r²SCAN gives Y₂PtP (space group Amm2, no. 38) a dimensionless electron–phonon coupling λ_el-ph of 0.304 and a mean free path l_e of conduction electrons at 300 K of 7.872 nm.
r²SCAN gives WTiSi (space group Pmmn) a dimensionless electron–phonon coupling λ_el-ph of 0.632 and a mean free path l_e of conduction electrons at 300 K of 3.470 nm.
GGA-PBEsol gives TiTaNb6 (space group Amm2) (on the lattice of TiTaW6) a dimensionless electron–phonon coupling λ_el-ph of 1.297 and a mean free path l_e of conduction electrons at 300 K of 2.145 nm.
r²SCAN predicts that Ti2CGe MAX phase (space group P63/mmc) (+1.5% biaxial strain in the (10-10) plane, other dimensions held) has a dimensionless electron–phonon coupling λ_el-ph of 0.393 and a mean free path l_e of conduction electrons at 300 K of 6.637 nm.
GGA-PBEsol predicts that HfScB₄ (space group P6/mmm, no. 191) (2:2 superlattice) (remark: doubtful) has a dimensionless electron–phonon coupling λ_el-ph of 0.292.
r²SCAN gives TiW₂C₂ (space group Immm, no. 71) a dimensionless electron–phonon coupling λ_el-ph of 0.485 and a mean free path l_e of conduction electrons at 300 K of 5.636 nm.
GGA-PBEsol predicts that V₃Al (space group Cmmm, no. 65) has a dimensionless electron–phonon coupling λ_el-ph of 0.789 and a mean free path l_e of conduction electrons at 300 K of 2.312 nm.
r²SCAN predicts that NbW₂Mo (space group F-43m, no. 216) has a dimensionless electron–phonon coupling λ_el-ph of 0.243 and a mean free path l_e of conduction electrons at 300 K of 17.73 nm.
r²SCAN predicts that BaCaPd₂Al₄ (space group Amm2, no. 38) has a dimensionless electron–phonon coupling λ_el-ph of 0.348 and a mean free path l_e of conduction electrons at 300 K of 8.853 nm.
GGA-PBEsol predicts that Sc₂IrZn (space group Fm-3m, no. 225) has a dimensionless electron–phonon coupling λ_el-ph of 0.343 and a mean free path l_e of conduction electrons at 300 K of 6.580 nm.
r²SCAN gives Ti2InC (space group P63/mmc) (+1.2% biaxial strain in the (10-10) plane) a dimensionless electron–phonon coupling λ_el-ph of 0.137 and a mean free path l_e of conduction electrons at 300 K of 17.36 nm.
GGA-PBEsol predicts that TaVSn (space group Imma) (on the lattice of TaVAl) has a dimensionless electron–phonon coupling λ_el-ph of 0.474 and a mean free path l_e of conduction electrons at 300 K of 2.892 nm.
GGA-PBEsol predicts that TiGe (space group Pnma, no. 62) (remark: doubtful) has a dimensionless electron–phonon coupling λ_el-ph of 0.099 and a mean free path l_e of conduction electrons at 300 K of 16.07 nm.
GGA-PBEsol gives AgTe2S (space group Cm) (remark: doubtful) a dimensionless electron–phonon coupling λ_el-ph of 0.959.
r²SCAN gives TiW (space group Imma, no. 74) (constrained to the TiV lattice) a dimensionless electron–phonon coupling λ_el-ph of 0.586 and a mean free path l_e of conduction electrons at 300 K of 4.111 nm.
GGA-PBEsol predicts that TiZrW₂N₄ (space group Amm2, no. 38) (constrained to the TiNbW₂N₄ lattice) (remark: doubtful) has a dimensionless electron–phonon coupling λ_el-ph of 0.108 and a mean free path l_e of conduction electrons at 300 K of 17.61 nm.